{"compound": "InP (F-43m) with Sc on 6.25% of the In sites (1.2×10²¹ cm⁻³)", "system": "periodic array of neutral dopants, at the undoped r2SCAN+rVV10 lattice, no spin-orbit coupling", "method": "TASK on r2SCAN geometries", "remark": "not checked against measurements", "centroid of the lowest Sc d-derived conduction-band level above the VBM [eV]": 2.84, "low-energy edge of the lowest scandium d level in the conduction band above the valence-band edge [eV]": 2.43, "upper edge of the lowest Sc d-derived band in the conduction band, above the VBM [eV]": 3.87, "occupation of the lowest conduction-band Sc d level [%]": 0.0, "Sc contribution to the lowest Sc d level in the conduction band [%]": 52}